P-6m2 MoP(0001)/C2/m AlWO4(20-1) was studied in r²SCAN+rVV10, where its shortest interatomic distance across the interface equals 2.09 Å and its interface dipole Δ equals -1.36 eV.

P63/mmc BN(0001)/Fm-3m CeO2(111) was studied in r²SCAN+rVV10 with HSE06 band edges, where its valence band lineup (film measured from the substrate) equals 1.29 eV and its conduction band lineup (film measured from the substrate) equals 3.33 eV.

I41/amd HfSiO4(110) on Fm-3m SrS(100) was studied in r²SCAN+rVV10, where its work of interfacial separation equals 0.533 J m⁻², its shortest interatomic distance across the interface equals 2.40 Å and its interface dipole Δ equals 1.28 eV.

SnS on PtS2 was studied in r²SCAN+rVV10 with HSE06 band edges (remark: this method failed a lab check: barrier for holes), where its valence band lineup (bottom layer measured from the top layer) equals -1.42 eV.

P-3m1 Ba3MgNb2O9(0001)/Pn-3m Cu2O(111) was studied in r²SCAN+rVV10 with HSE06 band edges, where its valence band lineup (film measured from the substrate) equals -1.82 eV and its conduction band lineup (film measured from the substrate) equals 0.484 eV.

Within r²SCAN+rVV10, C2/m Pt3Si(11-1) on P3121 GaAsO4(0001) (remark: this method failed a lab check: work of separation) is found to have a work of interfacial separation of 1.78 J m⁻².

Within r²SCAN+rVV10, Im-3m Na(110) on Fd-3m Ca2Nb2O7(110) is found to have a shortest interatomic distance across the interface of 2.19 Å and an interface dipole Δ of -0.373 eV.

P21/c HfO2(11-1) on P-4m2 InGaSb2(100) [zincblende (110)] was studied in r²SCAN+rVV10 with HSE06 band edges, where its valence band lineup (film measured from the substrate) equals -3.32 eV and its conduction band lineup (film measured from the substrate) equals 2.24 eV.

Pa-3 SrN2O6(100)/P-4m2 Ga2AsP(001) [zincblende (100)] was studied in r²SCAN+rVV10, where its work of interfacial separation equals 0.336 J m⁻², its shortest interatomic distance across the interface equals 2.24 Å and its interface dipole Δ equals 0.111 eV.

P213 RuSi(110)/Pm-3m Ca3SnO(110) was studied in r²SCAN+rVV10 with HSE06 band edges, where its valence band lineup (film measured from the substrate) equals -0.522 eV and its conduction band lineup (film measured from the substrate) equals -0.0664 eV.

Within r²SCAN+rVV10 with HSE06 band edges, R-3c GaF3(01-12)/R-3c AlF3(01-12) is found to have a valence band lineup (film measured from the substrate) of -0.289 eV and a conduction band lineup (film measured from the substrate) of -3.27 eV.

Ba8 O24 Sb4 Zr3 [I4/mmm] was studied in r2SCAN, where its mass per unit volume equals 6.52 g cm⁻³, its signed distance to the hull of all other phases (positive above) equals -39 meV atom⁻¹ and its cohesive energy equals 5.72 eV per atom.

ordered Sr0.5Ca0.5Al2 [F-43m] was studied in r2SCAN, where its average volume per atom equals 22.4 A^3/atom.

Pt(111) on YPO4(100) (zircon structure) was studied in r²SCAN+rVV10 with HSE06 band edges, where its φ_Bn equals 4.45 eV.

Within r²SCAN+rVV10, I4/mmm In(101) on Ibam V6Si5(110), fit 4 is found to have a work of interfacial separation of 2.04 J m⁻², a shortest interatomic distance across the interface of 2.77 Å and a junction contact potential of -0.971 eV.

Pnma PdSi(101) on Fm-3m CaO(100) was studied in r²SCAN+rVV10 (remark: this method failed a lab check: work of separation), where its work of interfacial separation equals 0.973 J m⁻².

Within r²SCAN+rVV10, Fm-3m Cu(100)/I4/mmm Sr3Ti2O7(001), lattice match 2 (remark: this method failed a lab check: work of separation) is found to have a work of interfacial separation of 0.990 J m⁻².

Within r²SCAN+rVV10, F-43m ZnSe(110) on Pnma Sr3GeO(100) is found to have a work of interfacial separation of 1.31 J m⁻², a shortest interatomic distance across the interface of 2.25 Å and an interface dipole Δ of 2.27 eV.

Cmcm ZrSi2(021) on I4/mcm Cr5B3(101) was studied in r²SCAN+rVV10, where its work of interfacial separation equals 3.98 J m⁻², its shortest interatomic distance across the interface equals 1.94 Å and its junction contact potential equals -0.0344 eV.

P63/mmc Re(0001)/F-43m BeSe(111)B, lattice match 2 was studied in r²SCAN+rVV10 (remark: this method failed a lab check: work of separation), where its work of interfacial separation equals 1.60 J m⁻².

I4/m Zr5Te4(100)/Fm-3m Cu(110), lattice match 3 was studied in r²SCAN+rVV10, where its work of interfacial separation equals 1.22 J m⁻², its shortest interatomic distance across the interface equals 2.51 Å and its junction contact potential equals -1.09 eV.

Within r²SCAN+rVV10, Fm-3m Ca(111)/Fm-3m K2Te(111) (remark: this method failed a lab check: work of separation) is found to have a work of interfacial separation of 0.227 J m⁻².

P-3m1 Tm2O2S(0001)/Fm-3m Cs2PtCl6(111) was studied in r²SCAN+rVV10 with HSE06 band edges (remark: 4f levels left out), where its valence band lineup (film measured from the substrate) equals 2.10 eV and its conduction band lineup (film measured from the substrate) equals 3.08 eV.

Experimentally, Rh on Si has a Schottky barrier for electrons of 0.72 eV ((111) face, n-type Si, polycrystalline metal, I-V). Within r²SCAN with HSE06 band edges, Rh in contact with Si(110) (remark: this method failed a lab check: a barrier's change between two contacts on one III–V crystal; this method failed a lab check: a barrier's change between two nitrides or other such compounds on Si or Ge) is found to have a φ_Bn of 0.654 eV and a φ_Bp of 0.465 eV.

Within r²SCAN+rVV10, Cmcm Sr3Sn2O7(100)/F-43m ZnSe(100) is found to have a work of interfacial separation of 1.02 J m⁻², a shortest interatomic distance across the interface of 1.93 Å and an interface dipole Δ of -2.53 eV.

Im-3m Nb(100) on R-3m NaHF2(01-12) was studied in r²SCAN+rVV10, where its shortest interatomic distance across the interface equals 2.27 Å and its interface dipole Δ equals 1.85 eV.

Within r²SCAN+rVV10, Pnma Sr2Ge(010)/R-3c Al2O3(0001), lattice match 2 is found to have a work of interfacial separation of 2.15 J m⁻², a shortest interatomic distance across the interface of 2.36 Å and an interface dipole Δ of 1.63 eV.

Fm-3m HfN(100)/I4/mmm Rb2HgO2(001), lattice match 2 was studied in r²SCAN+rVV10, where its shortest interatomic distance across the interface equals 1.84 Å and its interface dipole Δ equals 1.36 eV.

Pm-3m MgAu(111)/R3m ZrCl2(0001) was studied in r²SCAN+rVV10, where its shortest interatomic distance across the interface equals 3.13 Å and its interface dipole Δ equals 0.452 eV.

Fm-3m AgCl(100)/R-3 CaSnO3(0001) was studied in r²SCAN+rVV10, where its work of interfacial separation equals 0.815 J m⁻², its shortest interatomic distance across the interface equals 2.33 Å and its interface dipole Δ equals 2.76 eV.

C2/m Ni3Sn4(100) on P-1 HfZrO4(001) [baddeleyite (001)] was studied in r²SCAN+rVV10 with HSE06 band edges (remark: this method failed a lab check: a barrier's change between two metals on one substrate), where its φ_Bn equals 1.36 eV and its φ_Bp equals 4.01 eV.

ZnxMg1−xSe (x = 0.75)/Hg0.3125Mg0.6875S0.9375Te0.0625 on GaAs(001) was studied in HSE06 with spin–orbit coupling, where its conduction band lineup (second layer measured from the first layer) equals -0.557 eV, its valence band lineup (first layer measured from the second layer) equals 0.249 eV, its calculated E_g(first layer) equals 2.54 eV and its calculated E_g(second layer) equals 2.24 eV.